Simulation summary

- AuNiPd2 (space group P4/mmm, No. 123), Au-site Hg, sublattice concentration 1/8: PBEsol+DMFT largest paramagnetic-state d-shell local moment at long times 0.826 μ_B, maximum short-time (τ = 0) d-shell moment 1.061 μ_B
- FeRuSrO6 (space group P312, No. 149): PBEsol+DMFT largest paramagnetic-state d-shell local moment at long times 2.890 μ_B, maximum short-time (τ = 0) d-shell moment 3.136 μ_B
- Y2RhNiAl, (100) film, about 8 Å thick (on the ordered crystal's own axes), with Ga for the outermost Al: PBEsol+DMFT largest paramagnetic-state d-shell local moment at long times 0.057 μ_B, maximum short-time (τ = 0) d-shell moment 1.181 μ_B, quasiparticle mass enhancement factor m*/mb 1.077
- B2 PdMn, Mn-site Re, sublattice concentration 1/16: PBEsol+DMFT largest paramagnetic-state d-shell local moment at long times 4.041 μ_B, maximum short-time (τ = 0) d-shell moment 4.116 μ_B
- AlCuAg2Se4 (space group I-4, No. 82): PBEsol+DMFT largest paramagnetic-state d-shell local moment at long times 0.023 μ_B, maximum short-time (τ = 0) d-shell moment 0.403 μ_B
- Mn5Ta4Ti (110) surface (space group P4/mmm, No. 123), 4.3 Å thick film: PBEsol+DMFT largest paramagnetic-state d-shell local moment at long times 1.197 μ_B, maximum short-time (τ = 0) d-shell moment 2.292 μ_B, quasiparticle mass enhancement factor m*/mb 1.774
- NbTiO4, thin (110)-oriented layer, film thickness ca. 7 Å, Miller indices {100} referred to the underlying tetragonal lattice: PBEsol+DMFT largest paramagnetic-state d-shell local moment at long times 0.270 μ_B, maximum short-time (τ = 0) d-shell moment 1.443 μ_B, quasiparticle mass enhancement factor m*/mb 1.184
- V2Nb2N5 (space group Cm, No. 8): PBEsol+DMFT largest paramagnetic-state d-shell local moment at long times 0.395 μ_B, maximum short-time (τ = 0) d-shell moment 1.732 μ_B, quasiparticle mass enhancement factor m*/mb 1.391
- MnCo2Al (space group Fm-3m), Fe substituting for Mn, 1 in 8: PBEsol+DMFT largest paramagnetic-state d-shell local moment at long times 3.205 μ_B, maximum short-time (τ = 0) d-shell moment 3.432 μ_B
- Pt3V (space group Pm-3m, No. 221): PBEsol+DMFT largest paramagnetic-state d-shell local moment at long times 1.296 μ_B, maximum short-time (τ = 0) d-shell moment 2.189 μ_B, quasiparticle mass enhancement factor m*/mb 2.023
- PtMn2Cr (space group P4/mmm, No. 123), Mn-site Cu, 12.5% Cu doping: PBEsol+DMFT largest paramagnetic-state d-shell local moment at long times 3.050 μ_B, maximum short-time (τ = 0) d-shell moment 3.349 μ_B
- MnFe5 (space group P1): PBEsol+DMFT largest paramagnetic-state d-shell local moment at long times 0.362 μ_B, maximum short-time (τ = 0) d-shell moment 2.067 μ_B, quasiparticle mass enhancement factor m*/mb 1.512